At the DFT-r2SCAN level, the (010) surface of Pd4Si (Cmmm) shows an E_vac − E_F of 4.80 eV. At the the study of adsorption in HSE06 (starting from r2SCAN's structures) level, the (010) surface of Sr2Bi3O6 (Amm2) (slab: large) shows a ΔE_H* (HSE06) of -0.67 eV.